First-principles data

OFR2 gives Hf2TiPd4P4 (Pm) (remark: doubtful: it includes the strain energy of another functional's geometry) an E_f of -0.93 eV atom⁻¹. DFT-HSE06 predicts that SnPbMg2Se2Te2 (P3m1) (-1% biaxial strain in the (0001) plane) has a V/N of 31.5 Å3/atom.